rev-vdW-DF2 gives the band of the Si-O stretch of OH bonded to Si (mixed with the motion of the slab's own bonds; bend of OH bonded to Si; one mode per cell) at the reacting site before the step O-HfCl3* + H2S → O-HfCl2(SH)* + HCl (earlier: HfCl4 binds at O-H and loses Cl as HCl) on low-cristobalite SiO2(101) (single-silanol coverage: 4.9 nm⁻²) (1.6 nm² surface cell) (remark: not checked against measurements) an infrared intensity (per cell, field normal to the surface) of 1.2 km/mol.

rev-vdW-DF2 gives the band of the rock of CH3 bonded to C (mixed with the C-C stretch of CH3 bonded to C; rock of CH3 bonded to N; the 4th highest in wavenumber of 4 such; 2 modes per cell) at the reacting site after the step Hf(NEtMe)4 → Hf(NEtMe)3* + NEtMe* on unpassivated Si(100) reconstructed into asymmetric dimers with p(2×2) periodicity (1.2 nm² surface cell) (remark: not checked against measurements; the product may have lower forms) an infrared intensity (per cell, field normal to the surface) of 18 km/mol.